Simulation summary

crystal	case	method	remark	O 1s BE (vs. E_vac of the adsorbate-free surface, one-point calibration to experiment) [eV]	O 1s core-level shift with respect to the substrate line [eV]
OH-terminated α-cristobalite SiO2(101) bearing 4.9 single Si–OH groups per square nanometer	surface O atom (bonded to H and Si, and to Ta of the adsorbate; donating an H bond to O; 0.1 Å below the adsorbate-free surface's top heavy atom) beside intact adsorbed Ta(OEt)5, θ = 0.61 nm⁻²	PBEsol ΔSCF on r2SCAN+rVV10 geometries	its lab check passed, but had no case like this	538.45	0.51